Computed values

crystal & space group & case & theory & remark & result \\
\hline
barium nickelate & P6$_3$mc, no. 186 & substitutional zinc on the nickel site, 1 in 6 & HSE06 & - & calculated width of the largest electronic gap close to E$_F$ 1.913 eV; calculated ε(lowest unoccupied) − ε(highest occupied) 0.972 eV; total magnetization of the cell 2 μB; largest on-site spin moment 0.290 μB \\
Al$_9$Pd$_5$Ag & R3, no. 146 & - & optB88-vdW & doubtful: it includes the strain energy of another functional's geometry & formation energy -0.66 eV per atom \\